Computed values

LDA gives the (11-20) surface of AuCrS2 (space group R-3m) (7.1 Å film) (remark: doubtful: it includes the strain energy of another functional's geometry) a surface energy γ of 0.83 J/m^2. PBE predicts that GaAlIn3Y3N8 (space group Cm) has an enthalpy of formation of -0.80 eV/atom.